Within PET-OMat-S (machine-learned potential), Mg5NiO6 [C2/m] is found to have a GH of 110.5 GPa, a VRH-averaged elastic modulus E of 269.1 GPa, a Voigt-Reuss-Hill Poisson ratio ν_VRH of 0.218, a longitudinal acoustic velocity (polycrystalline average) of 8.758 km s⁻¹, an aggregate shear-wave velocity VS of 5.262 km s⁻¹ and a ΘD (elastic) of 815.9 K.